Calculated properties

Q: What does DD-PBE0 on HSE06 geometries give for the Zr_Si-Zr_Si associate in alpha-quartz SiO₂ (charge +1, spin 1/2, about C1 symmetry, nucleus: Zr with 6 O at 1.90 to 2.83 Å, part of the defect, 2.17 Å from the atom with the most spin) (remark: the isotropic part is numerically unsure by about 3 MHz; the isotropic part lacks core polarization)?
A: The isotropic hyperfine parameter a for zirconium-91 is 19.0 MHz.

Task: estimate the LAK on r2SCAN geometries result for bulk AlN (P63mc) in which tellurium occupies 6.25% of the nitrogen positions (impurity density 3.0×10²¹ cm⁻³) (regularly spaced neutral dopants, constrained to the pristine r2SCAN cell, no SO coupling) (remark: not checked against measurements; the structure may be peculiar to so small a cell).
Answer: mean energy of the majority-spin Te p level in the valence band (above the valence band edge) -0.09 eV, bottom of the majority-spin Te p level in the valence band (above the valence band edge) -0.64 eV, top of the majority-spin Te p level in the valence band (above the valence band edge) 0.24 eV, filling of the majority-spin Te p level in the valence band 100 % and share on Te of the majority-spin Te p level in the valence band 41 %